compound & space group & system & theory & result \\
\hline
monoclinic As$_{3}$PSe$_{6}$ & Pm, No. 6 & - & r2SCAN+D3(BJ) & lowest optical phonon at the zone centre (negative if imaginary) 47.57 cm⁻¹ \\
rutile SnO2 & P42/mnm & +1.6% uniaxial strain along [110], other dimensions held & AM05 & lowest optical phonon at the zone centre (negative if imaginary) 119.8 cm⁻¹ \\
TaPdGe2 & P4/nmm & - & PET-OMat-S (machine-learned potential) & lowest optical phonon at the zone centre (negative if imaginary) 61.04 cm⁻¹ \\
trigonal SnGe & P3m1, No. 156 & pressure: 1.5 GPa & PET-OMat-S (machine-learned potential) & lowest optical phonon at the zone centre (negative if imaginary) 31.18 cm⁻¹ \\
hexagonal CsScS$_{2}$ & P6$_{3}$/mmc, No. 194 & - & r2SCAN+D3(BJ)-ATM & lowest optical phonon at the zone centre (negative if imaginary) 50.12 cm⁻¹; mean electronic relative permittivity 5.358; long-wavelength refractive index (mean over directions) 2.315; birefringence (extraordinary less ordinary index) -0.195 \\
Sc4In2YN7 & R3m & - & r²SCAN & lowest optical phonon at the zone centre (negative if imaginary) 68.51 cm⁻¹; mean lattice thermal conductivity at 300 K 10.50 W/(m K); lattice thermal conductivity across the c axis at 300 K 11.84 W/(m K); lattice thermal conductivity along the c axis at 300 K 7.817 W/(m K); mean lattice thermal conductivity at 300 K with a single isotope of each element 10.51 W/(m K) \\
trigonal CdHg$_{2}$SeTe$_{2}$ & P3m1, No. 156 & - & r²SCAN & lowest optical phonon at the zone centre (negative if imaginary) 19.56 cm⁻¹ \\
CdI2-type silicon disulfide & - & +0.5% axial strain in the [11$\bar{2}$0] direction & PET-OMat-S+D3(BJ) (machine-learned potential) & lowest optical phonon at the zone centre (negative if imaginary) 228.3 cm⁻¹ \\
high-pressure clinoenstatite (magnesium metasilicate) & C2/c, No. 15 & -0.75% (001) biaxial strain & HSE06 & lowest optical phonon at the zone centre (negative if imaginary) 163.9 cm⁻¹ \\
monoclinic CsRbBi$_{2}$S$_{4}$ & C2, No. 5 & shear strain of +3.6% between the [100] and [010] directions & r²SCAN & lowest optical phonon at the zone centre (negative if imaginary) 31.46 cm⁻¹ \\
InGaTe2 & P3m1 & - & r2SCAN+rVV10 & lowest optical phonon at the zone centre (negative if imaginary) 17.03 cm⁻¹ \\
Hg4SSe2Te & C2/m & on the lattice of Sn4SSe2Te & GGA-PBEsol & lowest optical phonon at the zone centre (negative if imaginary) -97.60 cm⁻¹ \\